Computed values

r2SCAN+rVV10 gives a surface W atom (bonded to 10 W, and to O of the adsorbate; 0.1 Å above the adsorbate-free surface's top heavy atom; one of 4 alike) beside reacted BuPO3H2 (split into C4H10O2P (on W) and OH (on W)) on adsorbate-free W(110) (adsorbed at a surface density of 0.67 × 10¹⁴ per cm²) (remark: other products may be lower) a smallest bonded W–W distance of 2.70 Å, a maximum W–W bond length of 3.18 Å and a surface–adsorbate W–O bond length of 2.33 Å.